Formula  System  Method  Remark  log10 of the net rate per site in s⁻¹ at 150 °C, ignoring competing reactions  log10 of the net rate per site in s⁻¹ at 250 °C, ignoring competing reactions  log10 of the net rate per site in s⁻¹ at 350 °C, ignoring competing reactions
amorphous SiO2 with 4.1 OH per 100 Å² of surface  reaction O-H* + Mo(C6H6)2 → O-Mo(C6H6)(C6H6·H)* at a full inhibitor layer of bis(dimethylamino)dimethylsilane (bound by SiMe2(NMe2)2 + H* → SiC4H12N* + C2H7N; 2.1 per nm²), less one molecule per cell,, 1.45 nm² cell, gas at 10 Pa  transition-state theory on rev-vdW-DF2//r²SCAN+rVV10  not checked against measurements; a spectator ligand has slipped on or left its metal; a structure isn't fully relaxed; one patch of a glass that a learned potential made; the product can fall back, so it assumes a further step that takes 1 s; the reference layer relaxed to a lower form; the slab has a lower form; with estimated vibrations  -15.9  -13.1  -12.5